[LAK on r2SCAN geometries] Ga-Zn-O in the amorphous phase (Ga:Zn at. ratio 1:1), Zn atom (bonded to 4 O; 2.58 Å from the defect) at interstitial H (charge -1; as a hydroxyl; nearest metals Ga at 2.3 Å, Zn at 2.4 Å, Zn at 2.6 Å, Zn at 2.7 Å and Zn at 2.9 Å) (remark: such values missed their lab check; a learned potential made the glass; metals trap two of the electrons): ⁶⁷Zn quadrupolar coupling constant C_Q = -17.6 MHz
[r2SCAN meta-GGA] In-Zn-O in the amorphous phase (In:Zn at. ratio 1:5), Zn atom (bonded to 4 O at 1.88 to 2.12 Å), non-defective cell, melt-quench realization 3 (remark: such values missed their lab check; a learned potential made the glass): ⁶⁷Zn quadrupolar coupling constant C_Q = 39.1 MHz, quadrupole asymmetry parameter η = 0.81
[HSE06 on r2SCAN geometries] amorphous Ga-Zn oxide (Ga:Zn = 2:1), Zn atom (bonded to 4 O; 3.22 Å from the defect) at an O vacancy holding one H (charge -1; as H on metal; the missing O was bonded to 3 Ga; nearest metals Ga at 1.6 Å, Ga at 1.7 Å, Ga at 2.2 Å, Zn at 3.3 Å and Ga at 3.5 Å) (remark: such values missed their lab check; a learned potential made the glass; metals trap two of the electrons): ⁶⁷Zn quadrupolar coupling constant C_Q = 11.8 MHz
[r2SCAN meta-GGA] amorphous InGaZnO4 (cooled at 3 K/ps), Zn atom (bonded to 5 O; to 4 O without the defect; 3.92 Å from the defect) at an O vacancy holding one H (charge +1; as H on metal; the missing O was bonded to 1 In, 1 Ga and 1 Zn; nearest metals Zn at 1.8 Å, In at 2.0 Å, Ga at 2.5 Å, Ga at 3.3 Å and In at 3.7 Å) (remark: such values missed their lab check; a learned potential made the glass; the sign means little, as η is near 1): ⁶⁷Zn quadrupolar coupling constant C_Q = 6.4 MHz, quadrupole asymmetry parameter η = 0.98
[r2SCAN meta-GGA] Ga-Zn-O in the amorphous phase (Ga:Zn at. ratio 1:2), Zn atom (bonded to 4 O; 1.94 Å from the defect) at an O vacancy (charge 0; the missing O was bonded to 1 Ga and 2 Zn; nearest metals Ga at 1.5 Å, Zn at 1.5 Å, Zn at 1.9 Å, Ga at 3.0 Å and Zn at 3.3 Å) (remark: such values missed their lab check; a learned potential made the glass; the sign means little, as η is near 1): ⁶⁷Zn quadrupolar coupling constant C_Q = -18.6 MHz, quadrupole asymmetry parameter η = 0.97
[r2SCAN meta-GGA] Ga-Zn-O in the amorphous phase (Ga:Zn at. ratio 1:5), Zn atom (bonded to 4 O; 2.72 Å from the defect) at an O vacancy (charge 0; the missing O was bonded to 1 Ga and 3 Zn; nearest metals Ga at 1.5 Å, Zn at 1.6 Å, Zn at 2.7 Å, Zn at 2.8 Å and Zn at 3.1 Å) (remark: such values missed their lab check; a learned potential made the glass): ⁶⁷Zn quadrupolar coupling constant C_Q = 36.7 MHz, quadrupole asymmetry parameter η = 0.83
[HSE06 on r2SCAN geometries] amorphous Ga-Zn oxide (Ga:Zn = 5:1), Zn atom (bonded to 4 O at 1.92 to 2.30 Å), defect-free, quenched sample 5 (remark: such values missed their lab check; a learned potential made the glass; the sign means little, as η is near 1): ⁶⁷Zn quadrupolar coupling constant C_Q = -27.1 MHz
[r2SCAN meta-GGA] non-crystalline In–Ga–Zn oxide with [In]:[Ga]:[Zn] = 3:1:2, Zn atom (bonded to 4 O; 2.74 Å from the defect) at interstitial H (charge +1; as a hydroxyl; nearest metals Zn at 2.4 Å, In at 2.5 Å, Zn at 2.7 Å, In at 2.8 Å and Ga at 2.8 Å) (remark: such values missed their lab check; a learned potential made the glass): ⁶⁷Zn quadrupolar coupling constant C_Q = 32.7 MHz, quadrupole asymmetry parameter η = 0.84
[r2SCAN meta-GGA] non-crystalline In–Ga–Zn oxide with [In]:[Ga]:[Zn] = 5:1:6, Zn atom (bonded to 4 O; 3.58 Å from the defect) at interstitial H (charge +1; as a hydroxyl; nearest metals Zn at 2.4 Å, Ga at 2.5 Å, In at 2.7 Å, In at 2.7 Å and In at 3.0 Å) (remark: such values missed their lab check; a learned potential made the glass; includes a lasting rearrangement of the glass): ⁶⁷Zn quadrupolar coupling constant C_Q = 10.6 MHz, quadrupole asymmetry parameter η = 0.83
[HSE06 on r2SCAN geometries] non-crystalline In–Ga–Zn oxide with [In]:[Ga]:[Zn] = 2:1:3, Zn atom (bonded to 4 O at 1.95 to 2.07 Å), non-defective cell, melt-quench realization 3 (remark: such values missed their lab check; a learned potential made the glass): ⁶⁷Zn quadrupolar coupling constant C_Q = 24.7 MHz
[r2SCAN meta-GGA] In-Zn-O in the amorphous phase (In:Zn at. ratio 1:3), Zn atom (bonded to 3 O; to 4 O without the defect; 2.89 Å from the defect) at an O vacancy with one H 3.9 Å away (charge -1; as H on metal; the missing O was bonded to 1 In and 3 Zn; the metals nearest to the vacant site are Zn at 1.5 Å, Zn at 1.7 Å, Zn at 1.8 Å, Zn at 2.6 Å and Zn at 2.9 Å) (remark: such values missed their lab check; a learned potential made the glass; metals trap two of the electrons, and in HSE06 such forms are almost never as stable as charge +1): ⁶⁷Zn quadrupolar coupling constant C_Q = 45.8 MHz, quadrupole asymmetry parameter η = 0.60
[r2SCAN meta-GGA] non-crystalline In–Ga–Zn oxide with [In]:[Ga]:[Zn] = 1:1:4, Zn atom (bonded to 4 O at 1.90 to 2.09 Å), non-defective cell, melt-quench realization 5 (remark: such values missed their lab check; a learned potential made the glass): ⁶⁷Zn quadrupolar coupling constant C_Q = 41.9 MHz, quadrupole asymmetry parameter η = 0.15